monoclinic C10H10Cd2N4O10 (space group P21/c, monoclinic)
functional: r²SCAN+rVV10
energy of formation: -0.72 eV/atom